When ordered Ta5Te2.5Se6.5 (space group Cm) is calculated with r²SCAN+rVV10, the calculated VBM–CBM gap is 0.0 eV.
We ran DFT-r2SCAN on the neutral In vacancy in InTi3N2 (space group P63/mmc) (In-rich conditions) and found that its defect formation enthalpy ΔHf is 1.7 eV.